Compound	Case	Functional	Remark	Result
aqueous deprotonation reaction [In(C₆H₆O₇)(H₂O)₄]⁺ → [In(C₆H₅O₇)(H₂O)₄] + H⁺	ligand, in any protonation state: citrate	PBE0-D3(BJ)/SMD//B3LYP-D4 with 12 explicit outer waters	the same calculation in ωB97M-V/SMD missed its lab check; the method's mean absolute error on like measurements is 2.2 log units	pKa at 25 °C -0.8
reaction [WO(OH)(H₂O)₄]²⁺ ⇌ [WO(OH)₂(H₂O)₃]⁺ + H⁺ in aqueous solution	-	LC-ωPBE-D3(BJ)/SMD//B3LYP-D4 with no outer waters and a literature proton hydration energy	the same calculation in ωB97M-V/SMD missed its lab check; the method's mean absolute error on like measurements is 4.1 log units	pKa at 25 °C -5.4
reaction [Al(C₂H₅NO₂)(OH)(H₂O)₄]²⁺ ⇌ [Al(C₂H₄NO₂)(OH)(H₂O)₃]⁺ + H₂O + H⁺ in aqueous solution	ligand, in any protonation state: glycinate	PBE0-D3(BJ)/SMD//B3LYP-D4 with no outer waters and a literature proton hydration energy	the same calculation in ωB97M-V/SMD missed its lab check; the method's mean absolute error on like measurements is 4.1 log units	pKa at 25 °C 0.7
reaction [In(HSO₄)(H₂O)₅]²⁺ ⇌ [In(SO₄)(H₂O)₅]⁺ + H⁺ in aqueous solution	ligand, in any protonation state: sulfate	ωB97M-V/SMD//B3LYP-D4 with no outer waters and a literature proton hydration energy	this method missed its lab check; the method's mean absolute error on like measurements is 4.1 log units	pKa at 25 °C -9.1; standard Gibbs energy of reaction at 25 °C -51.9 kJ/mol
[TiF₂(OH)₂(H₂O)₂] = [TiF₂(OH)₃(H₂O)]⁻ + H⁺ in aqueous solution	-	DLPNO-CCSD(T)/CBS//B3LYP-D4 plus ωB97M-V/SMD solvation with no outer waters and a literature proton hydration energy	the same calculation in ωB97M-V/SMD missed its lab check; the method's mean absolute error on like measurements is 4.4 log units	pKa at 25 °C 8.1
protolytic equilibrium [InF₃(H₂O)₄] ⇌ H⁺ + [InF₃(OH)(H₂O)₂]⁻ + H₂O in aqueous medium	-	r2SCAN-D4/SMD//B3LYP-D4 with no outer waters and a literature proton hydration energy	the same calculation in ωB97M-V/SMD missed its lab check; the method's mean absolute error on like measurements is 4.0 log units	pKa at 25 °C 5.0
the aqueous equilibrium C10H15N2O8⁻ ⇌ C10H14N2O8²⁻ + H⁺	ligand, in any protonation state: ethylenediaminetetraacetate	r2SCAN-D4/SMD//B3LYP-D4 with 12 explicit outer waters	the method's mean absolute error on like measurements is 2.0 log units	pKa at 25 °C 3.4
aqueous deprotonation reaction [Ru(C₃H₂O₄)(H₂O)₄]⁺ → [Ru(C₃H₂O₄)(OH)(H₂O)₃] + H⁺	ligand, in any protonation state: malonate	r2SCAN-D4/SMD//B3LYP-D4 with no outer waters and a literature proton hydration energy	the same calculation in ωB97M-V/SMD missed its lab check; the method's mean absolute error on like measurements is 4.0 log units	pKa at 25 °C -1.2
aqueous-phase reaction C₄H₆O₅ = C₄H₅O₅⁻ + H⁺	ligand, in any protonation state: L-malate	DLPNO-CCSD(T)/CBS//B3LYP-D4 plus ωB97M-V/SMD solvation with no outer waters and a literature proton hydration energy	the same calculation in ωB97M-V/SMD missed its lab check; the method's mean absolute error on like measurements is 3.2 log units	pKa at 25 °C 3.3
H⁺ release on reaction of aqueous [SbCl₃(OH)]⁻ with H₂O to form [SbCl₃(OH)₂]²⁻	-	r2SCAN-D4/SMD//B3LYP-D4 with no outer waters and a literature proton hydration energy	the same calculation in ωB97M-V/SMD missed its lab check; the method's mean absolute error on like measurements is 4.0 log units	pKa at 25 °C 9.0
[As(OH)₃] = [AsO(OH)₂]⁻ + H⁺ in aqueous solution	-	DLPNO-CCSD(T)/CBS//B3LYP-D4 plus ωB97M-V/SMD solvation with no outer waters and a literature proton hydration energy	the same calculation in ωB97M-V/SMD missed its lab check; the method's mean absolute error on like measurements is 4.4 log units	pKa at 25 °C 14.9
the aqueous equilibrium [Bi(OH)2(H2O)4]⁺ ⇌ [Bi(OH)3] + 3 H2O + H⁺	-	DLPNO-CCSD(T)/CBS//B3LYP-D4 plus ωB97M-V/SMD solvation with no outer waters and a literature proton hydration energy	the same calculation in ωB97M-V/SMD missed its lab check; the method's mean absolute error on like measurements is 4.4 log units	pKa at 25 °C -2.3
the aqueous equilibrium [In(H3SiO4)(H2O)5]²⁺ ⇌ [In(H3SiO4)(OH)(H2O)4]⁺ + H⁺	ligand, in any protonation state: silicate	ωB97M-V/C-PCM//B3LYP-D4 with no outer waters and a literature proton hydration energy	the same calculation in ωB97M-V/SMD missed its lab check	pKa at 25 °C -5.1
reaction [Mn(NH₃)(H₂O)₆]²⁺ ⇌ [Mn(NH₃)(OH)(H₂O)₄]⁺ + H₂O + H⁺ in aqueous solution	-	ωB97M-V/C-PCM//B3LYP-D4 with no outer waters and a literature proton hydration energy	the same calculation in ωB97M-V/SMD missed its lab check	pKa at 25 °C 5.7
the aqueous equilibrium HSO4⁻ ⇌ SO4²⁻ + H⁺	ligand, in any protonation state: sulfate	ωB97M-V/SMD//B3LYP-D4 with 12 explicit outer waters plus a DLPNO-CCSD(T) correction found without them	the method's mean absolute error on like measurements is 1.0 log units	pKa at 25 °C 3.5
aqueous equilibrium [Sc(NH3)(H2O)7]³⁺ ⇌ [Sc(NH3)(OH)(H2O)4]²⁺ + 2 H2O + H⁺	-	r2SCAN-D4/SMD//B3LYP-D4 with 12 explicit outer waters	the same calculation in ωB97M-V/SMD missed its lab check; the method's mean absolute error on like measurements is 2.6 log units	pKa at 25 °C -0.2